## ScInSe<sub>2</sub> in R-3m
evGW@r²SCAN results
theoretical energy band gap: 0.6 eV

## La<sub>5</sub>NiTe<sub>2</sub> in Pbam, (100) surface, 8.1 Å film
HSE06 hybrid DFT results
theoretical energy band gap: 0.0 eV

## Zn<sub>2</sub>AlNO<sub>2</sub> in Cmc2<sub>1</sub>, (100) surface, 9.5 Å film
N12-SX results
theoretical energy band gap: 3.6 eV

## Pt3Cu4 in C2/m
HSE12s results
theoretical energy band gap: 0.0 eV

## CsAgS<sub>3</sub> in C2/c
r²SCAN50 results
theoretical energy band gap: 4.9 eV

## MgAg2TeSe4 in Imma, (110) surface, 13.9 Å film
HSE06 hybrid DFT results
theoretical energy band gap: 0.0 eV

## Al5P3As2 in Cm
HSE06 hybrid DFT results
theoretical energy band gap: 2.1 eV

## KBiTe<sub>2</sub> in R-3m
PBEsol+D3(BJ) results
theoretical energy band gap: 1.0 eV

## AuAg<sub>4</sub>Sn, (010)-cut slab, about 9 Å thick (on the ordered crystal's own axes), with In for the outermost Sn
r2SCAN meta-GGA results
theoretical energy band gap: 0.0 eV

## Mg2AuSn in P4/mmm, (110) surface, 11.5 Å film
HSE06 hybrid DFT results
theoretical energy band gap: 0.0 eV

## Pt<sub>2</sub>S<sub>3</sub>Se in C2/m, 2D sheet, 1 layer
r²SCAN+D3(BJ) results
theoretical energy band gap: 1.8 eV

## Ba<sub>3</sub>Au, (11-20)-cut slab, about 14 Å thick, with Cu for the outermost Au
HSE06 hybrid DFT results
theoretical energy band gap: 0.0 eV

## TaNiSi in P-62m, (10-10) surface, 15.9 Å film
BEEF-vdW results
theoretical energy band gap: 0.0 eV

## MoNi2 in I4/mmm, (001) surface, 5.4 Å film
DFT (PBEsol) results
theoretical energy band gap: 0.0 eV

## La6NbO12 in R-3, (11-20) surface, 10.2 Å film
r2SCAN meta-GGA results
theoretical energy band gap: 0.0 eV

## Ba<sub>6</sub>Au<sub>3</sub>SbAs<sub>2</sub> in Immm
optB88-vdW results
theoretical energy band gap: 0.5 eV

## Rb<sub>2</sub>N<sub>3</sub>I in P4/mbm, (100) surface, 9.3 Å film
HSE06 hybrid DFT results
theoretical energy band gap: 4.8 eV

## NiSn<sub>2</sub> in Pnma, (100) surface, 10.1 Å film
DFT (PBEsol) results
theoretical energy band gap: 0.0 eV

## BaSrAl<sub>4</sub>S<sub>8</sub> in C222
evGW0@r²SCAN results
theoretical energy band gap: 5.6 eV

## CaIrSn in P-62m, (10-10) surface, 12.4 Å film
r²SCAN+SOC results
theoretical energy band gap: 0.0 eV

## AgMnO4 in P21/c, (010) surface, 4.2 Å film
r2SCAN meta-GGA results
theoretical energy band gap: 1.4 eV

## BaIrNiSi<sub>2</sub> in I-4m2
r2SCAN meta-GGA results
theoretical energy band gap: 0.0 eV

## Ni<sub>5</sub>PbAs in P4/mmm
rev-vdW-DF2 results
theoretical energy band gap: 0.0 eV

## Mg<sub>2</sub>TaN<sub>3</sub>, (100)-cut slab, about 10 Å thick ({11-20} on the underlying hexagonal axes), with Zn for the outermost Mg
TM results
theoretical energy band gap: 2.5 eV

## PbB<sub>2</sub>Se<sub>4</sub> in I422, (100) surface, 14.8 Å film
HISS+SOC results
theoretical energy band gap: 1.8 eV

## SnGe3 in Pmm2
r²SCAN+D3(BJ)-ATM results
theoretical energy band gap: 0.0 eV

## Hf<sub>3</sub>Ni<sub>2</sub>Si<sub>2</sub>Ge<sub>2</sub> in Cm
r2SCAN meta-GGA results
theoretical energy band gap: 0.0 eV

## fluorite-type AuGa<sub>2</sub>, (111) surface, 10.5 Å film
r2SCAN meta-GGA results
theoretical energy band gap: 0.0 eV
observed: bulk AuGa2 (CaF2 type, Fm-3m): band gap 0 eV (a metal, no gap)

## Sn3Cl8 in P21/c
rVV10 results
theoretical energy band gap: 1.6 eV

## Ni<sub>3</sub>P, (001)-cut slab, about 10 Å thick, with Co for the outermost Ni
HSE06 hybrid DFT results
theoretical energy band gap: 0.0 eV

## Cs<sub>2</sub>Tl<sub>3</sub>IBr<sub>4</sub> in Cm
HSE06 hybrid DFT results
theoretical energy band gap: 3.7 eV

## CaFe<sub>2</sub>Si<sub>2</sub> in I4/mmm, (101) surface, 3.6 Å film
HSE12s results
theoretical energy band gap: 0.0 eV